Task: estimate the r2SCAN+rVV10 result for antipolar orthorhombic Pbca HfO2 (lattice-matched to the polar phase's (111) plane under -2% biaxial strain, in its own preferred orientation by energy) (remark: not checked against measurements).
Answer: smallest of the three pseudocubic lattice parameters 4.961 Å, length of the middle pseudocubic axis 5.011 Å and longest edge of the pseudocubic cell 5.182 Å

Task: estimate the PBEsol result for HfO2:La,Y (antipolar Pbca, La = 6.25% of cations, Y = 6.25% of cations, compensating V_O = 3.12% of O sites) (σ = 0, single SQS configuration, Hf28La2Y2O62) (remark: not checked against measurements).
Answer: smallest of the three pseudocubic lattice parameters 5.047 Å, length of the middle pseudocubic axis 5.126 Å and longest edge of the pseudocubic cell 5.260 Å